crystal  symmetry  case  method  remark  result
interstitial H near the interface of SiO2 on 4H-SiC(1-100)  -  1.8 Å into the amorphous SiO2 from interface 1, bonded to 1 O at charge +1, bonded to 1 O at charge -1  HSE06 hybrid DFT  one site in one model; the H stays a proton, with its electrons on the stack's own atoms; this method missed its lab check  isotropic C-13 hyperfine coupling of the atom with the most spin (charge state 0) 103.6 MHz
monoclinic (P21/c) ZrO2 with Ge on 12.5% of the cation sites  -  stress-free, one quasi-random Zr28Ge4O64 cell  HSE06 on r2SCAN+rVV10 geometries  not checked against measurements; the monoclinic phase is strongly distorted  computed band gap (counting any defect levels) 5.17 eV
substitutional N on the O site in amorphous Ga-Zn-O (Ga:Zn = 1:2)  -  where the host O had one 1.89 Å bond to Ga and three bonds to Zn of 1.96, 2.01 and 2.02 Å  r2SCAN meta-GGA  a learned potential made the glass; not checked against measurements, and a related check on crystals missed; the RPA puts such levels lower in energy; one site in one model  transition level below conduction band (+1/-1) 0.59 eV
the reaction TaF5(g) + 13/4 SiH4(g) → TaSi2(s) + 5/4 SiF4(g) + 13/2 H2(g)  -  -  optB88-vdW//rev-vdW-DF2  this method missed its lab check, putting depositions too far uphill  electronic reaction energy -2.35 eV; reaction free energy with each gas at 1 bar (200 °C) -4.01 eV; reaction free energy with each gas at 1 bar (300 °C) -4.32 eV; reaction free energy with each gas at 1 bar (400 °C) -4.64 eV
a-InGaZnO4  -  O atom (of a hydroxyl; neighbours Ga at 1.85 Å (which has 4 O), Ga at 2.01 Å (6 O); H at 1.006 Å; 1.01 Å from the defect) at interstitial H (charge -1; as a hydroxyl; nearest metals Ga at 2.2 Å, Ga at 2.5 Å, Ga at 2.7 Å, Zn at 2.8 Å and In at 3.0 Å)  LAK ΔSCF on r2SCAN geometries  a learned potential made the glass; metals trap two of the electrons, and in HSE06 such forms are almost never as stable as charge +1; includes a lasting rearrangement of the glass; without the cell's charged background, about 0.2 eV higher per unit of positive charge  core-level O 1s binding-energy shift (relative to its element's mean in the defect-free film) 0.31 eV
(010) 180° domain wall in orthorhombic Pca21 HfO2  -  tetragonal pattern retained, half-cell shift of the polar layers, ε_a = -1.5% and ε_b = 0% normal to the polar axis  r2SCAN+rVV10  -  mean bond length of Hf (inside a domain) 2.136 Å; mean bond length of Hf (at the wall) 2.168 Å; mean bond length of Hf (at the moving wall's transition state) 2.215 Å
amorphous In-Ga-Zn-O (In:Ga:Zn = 1:2:1)  -  O atom (bonded to 3 In and 1 Ga; 3.17 Å from the defect) at interstitial H (charge -1; as H on metal; nearest metals Zn at 1.7 Å, In at 2.0 Å, In at 2.6 Å, Zn at 3.0 Å and Ga at 3.1 Å)  r2SCAN meta-GGA  such values missed their lab check; a learned potential made the glass; usually not the lowest form at this charge  quadrupole coupling C_Q of ¹⁷O 2.07 MHz; field-gradient asymmetry η 0.26
hydrogen-passivated Si(100)-2×1 surface with a single H on every dimer atom  -  C atom (in C4H13N2Si; bonded to 3 H and N; one of 4 alike) of the adsorbed product of the step Si-H* + SiH(NMe2)3 → Si-SiH(NMe2)2* + HNMe2, θ = 0.85 nm⁻²  HSE06 ΔSCF on r2SCAN+rVV10 geometries  its lab check passed, but had no case like this; the product may have lower forms  core-level C 1s binding energy (from the vacuum level of the adsorbate-free surface, calibrated to one measured line) 290.05 eV
amorphous SiO2 with 4.1 OH per nm²  -  band of the Si-O stretch of O bonded to Hf and Si (one mode per cell) at the reacting site before the step O-H* + O-Hf(NEtMe)3* → (O)2Hf(NEtMe)2* + HNEtMe (earlier: Hf(NEtMe)4 binds at O-H and loses NEtMe as HNEtMe), 1.5 nm² cell  r2SCAN+rVV10  one small patch, and a learned potential made the glass  mean length of the stretching bonds 1.612 Å; Cartesian force constant between the bond's two atoms (along the bond) 26.2 eV/Å²; share of the named motion in the band 46 %
(N,N'-diisopropylacetamidinato)copper dimer adsorbed on bare Cu(111)  -  undissociated, 0.67 molecules/nm²  r2SCAN+rVV10  this method missed its lab check  adsorption energy (negative if bound) -2.84 eV
the gas-phase ion-pair formation e⁻ + HfCp2H → HfCp2⁺ + H⁻ + e⁻  -  -  r2SCAN-D4//ωB97X-D3(BJ)  not checked against measurements  thermochemical threshold energy at 0 K 7.99 eV
fluorinated (-111)-oriented slab of monoclinic ZrO2 with 18.0 × 10¹⁴ fluorine atoms per cm²  -  reaction Zr* + 4 F* + 3 Hacac(g) → Zr vacancy + ZrF(acac)3(g) + 3 HF(g) at a top Zr atom (originally bonded to already come out onto the surface, 6.4 Å from its site, and has 6 F), restructured surface, 1.33 nm² supercell  RPBE//r2SCAN+rVV10  r2SCAN+rVV10 missed its lab check on which materials etch; the surface has many rebuilt forms, and lower ones may exist; the surface is metastable, as it has a lower form  overall reaction energy per atom removed 1.96 eV
w-ZnO:Mg with Mg at 50% of cation sites  -  uniform switching path through layered-hexagonal, (0001) film, ε_biax = -3%, one quasirandom Zn24Mg24O48 cell  r2SCAN meta-GGA  -  spontaneous polarization (half the charge switched along c) 93.7 μC/cm²
amorphous In-Ga-Zn-O (In:Ga:Zn = 2:1:3)  -  O atom (bonded to 1 In and 3 Zn at 1.92 to 2.11 Å), quenched sample no. 2, free of defects  r2SCAN with semicore states  such values missed their lab check; a learned potential made the glass  quadrupole coupling C_Q of ¹⁷O 2.20 MHz
Gd,Ge-codoped polar orthorhombic (Pca2_1) Hf0.5Zr0.5O2 with Gd on 12.5% and Ge on 6.25% of the cation sites and compensating vacancies on 3.12% of the O sites  -  unstressed, disorder represented by a single Hf13Zr13Gd4Ge2O62 quasirandom cell  r2SCAN+rVV10  -  volume per cation site 34.25 Å³; mean polar displacement of the anions from their fluorite sites 0.228 Å
amorphous In-Ga-Zn-O (In:Ga:Zn = 2:1:1)  -  Ga atom (bonded to 5 O; 2.51 Å from the defect) at an O vacancy holding one H (charge +1; as H on metal; the missing O was bonded to 1 In, 1 Ga and 1 Zn; nearest metals Zn at 1.7 Å, In at 2.1 Å, Ga at 2.5 Å, Ga at 3.0 Å and Zn at 3.6 Å)  HSE06 on r2SCAN geometries  such values missed their lab check; a learned potential made the glass; includes a lasting rearrangement of the glass  quadrupole coupling C_Q of ⁷¹Ga 11.9 MHz
complex formed between RhCl(CO)2 and SiCl3 prior to the gas-phase abstraction yielding Rh(CO)2 and SiCl4  -  doublet state  ωB97X-D3(BJ)  -  entropy at 298 K and 1 bar relative to the separated reactants -163.4 J/(mol K); Rh-Si distance (additional bond between the two reactants) 2.26 Å; Rh-Si Mayer bond order (additional bond between the two reactants) 1.01; total Hirshfeld charge on the first reactant's atoms 0.07 e; net spin population on the first reactant's atoms 0.95
Cu2O(100) slab with 5.6 bridge-bonded OH per nm² (native Cu oxide model)  -  reaction O-[C3H9Si]* + Ru(EtCp)2 → O-Ru(EtCp)* + [C3H9Si]EtCp (Ru(EtCp)2 = bis(ethylcyclopentadienyl)ruthenium) at a full inhibitor layer of (dimethylamino)trimethylsilane (bound by SiMe3(NMe2) + H* → SiC3H9* + C2H7N; 2.8 per nm²), less one molecule per cell,, at a gas pressure of 10 Pa, in a 1.43 nm² simulation cell  transition-state theory on rev-vdW-DF2//r2SCAN+rVV10  not checked against measurements; from a constrained structure, not a true saddle; with estimated vibrations  log10 of the rate constant of the reaction from the adsorbed state in s⁻¹ (250 °C) -35.8
gas-phase reaction AlCl2(NC4H8) → AlCl2 + NC4H8  -  NC4H8: pyrrolidino  PBE0-D3(BJ)  not checked against measurements  bond dissociation enthalpy at 298 K 361.3 kJ/mol; reaction entropy at 298 K and 1 bar 183 J/(mol K)
insertion channel of the gas-phase SiH2 + TiCl4 reaction leading to Ti(SiH2Cl)Cl3  -  -  ωB97X-D3(BJ)  -  Hirshfeld charge on the Ti in the product 0.35 e; Hirshfeld charge on the Si in the product 0.21 e
aqueous silicon–hydrogen bond oxidation in the Si(GeH3)(SiH3)(OH)–H cluster model of SiGe with HO2⁻ as the oxidizing agent  -  3 additional explicit water molecules, 1 M etchant, stepwise oxidation  PBE0-D3(BJ)/SMD//B3LYP-D4  this method missed its lab check  Gibbs energy of the reactant complex relative to the separated reactants (25 °C) -16.2 kJ/mol; Gibbs energy of the first transition state relative to the separated reactants (Si-O forms, 25 °C) 22.7 kJ/mol; Gibbs energy of the intermediate relative to the separated reactants (adduct, 25 °C) -1.1 kJ/mol; Gibbs energy of the second transition state relative to the separated reactants (H-O forms, Si-H breaks, O-O breaks and H transfer, 25 °C) 38.9 kJ/mol; Gibbs energy of the product complex relative to the separated reactants (25 °C) -444.6 kJ/mol
4H-SiC(0001), with one H on each top Si atom, after replacing 9.2 H per nm² by F  -  A = 0.98 nm² per surface cell  r2SCAN+rVV10  a rebuilt layer, which a real surface needn't reach; from a provisional projection; on the hexagonally stacked one of this polytype's two terraces  mean ICOHP of the intact back bonds to C before the modification (surface Si bonded to 1 F of the added atoms) -7.02 eV; mean ICOHP of the intact back bonds to C after the modification (surface Si bonded to 1 F of the added atoms) -7.33 eV
the gas-phase reaction Li(OMe) → Li + OMe  -  -  ωB97M(2)//PBE0-D3(BJ)  not checked against measurements  bond dissociation enthalpy at 298 K 368.4 kJ/mol
La2O3  P-3m1  A-type structure, in tension along [10-10], other stresses relaxed  r2SCAN meta-GGA  -  transverse strain (perpendicular to the load and to [-12-10], at 26.2% tensile strain) -7.0 %; transverse strain (perpendicular to the load and to [-12-10], at 27.5% tensile strain) -10.4 %
SiBr2N(CH3)2 on Si-terminated h-MoSi2(10-11)  -  -  rev-vdW-DF2  this method missed its lab check  formation energy (against CH4(g), NH3(g), SiH4(g), HBr(g) and H2(g)) -1.63 eV
single Al adatom on a freestanding 1T-PtS2 monolayer  -  -  HSE06 hybrid DFT  the same atoms are lower as another defect; such sites, shapes and spins missed their lab check  height of the Al atom above the sheet's outer atomic plane (charge +1) 1.91 Å; Bader charge of the Al atom (charge +1) 0.91 e; net spin moment (charge 0) 1 μB; distance from the Al atom to its nearest neighbour, S (charge 0) 2.19 Å; height of the Al atom above the sheet's outer atomic plane (charge 0) 0.33 Å; Bader charge of the Al atom (charge 0) 2.27 e
freestanding 2H-phase WSe2 monolayer with one W atom replaced by Re under 2% in-plane biaxial tension  -  -  HSE06 hybrid DFT  such sites, shapes and spins missed their lab check  net spin moment (charge -1) 0.0 μB; distance from the Re atom to its nearest neighbour, Se (charge -1) 2.45 Å; Bader charge of the Re atom (charge -1) 0.66 e
beta-Si3N4  -  nitrogen-site vacancy neighboring a substitutional titanium impurity at the silicon site (VN–TiSi), charge -3, spin 1, on the N site with 3 Si at a mean 1.74 Å, about Cs symmetry, nucleus: Si with 4 N at 1.67 to 1.74 Å, 4.96 Å from the atom with the most spin, mean of 2 alike  r2SCAN on HSE06 geometries  the ground state is unsure  net spin on the atom (in its Voronoi cell) 0.006 electrons
H-free a-SiO_xC_y with 9 at.% C (cell composition Si42C10O64)  -  one Ne atom, at rest in the lowest-energy site of one cell, centered 2.92 Å from the nearest atom of the pristine glass, shortest contact Ne–O 2.92 Å  r2SCAN+rVV10  the glass is a bond-switching model  Bader charge of Ne -0.01 e; largest displacement of an atom of the glass 0.07 Å; strain energy of the glass 0.00 eV
the reaction Mo(PhMe)* + O* → Mo(cyclo[C(CH2)CHCHCHCHCH])* + OH* on Mo(110)  -  -  r2SCAN+rVV10//rev-vdW-DF2  the same calculation in rev-vdW-DF2 missed its lab check; the barrier may be far too high, as the path may not begin at the reactant's lowest pose  activation barrier from the separately adsorbed reactants 2.04 eV
porous organosilicate glass (SiCOH) with two methyl groups to three Si (modelled as Si27C18O45H54)  -  reaction Si-O + HBr → Si-Br + H-O of one molecule with one Si-O bond, at one 1.61 Å bond picked as typical, with the attacked Si bonded to 4 O, and the leaving O to 2 Si at an angle of 143° to the bond, in the product  r2SCAN+rVV10  the glass is a bond-switching model  distance from the attacked Si to the leaving O 3.28 Å; distance from the attacked Si to the molecule's Br 2.23 Å; distance from the molecule's Br to the transferred H 2.63 Å; distance from the leaving O to the transferred H 0.96 Å
CuAl2  I4/mcm  Si on Cu's site  optB86b-vdW on r2SCAN geometries  not checked against measurements  solution energy (against bulk Si and bulk Cu) 0.76 eV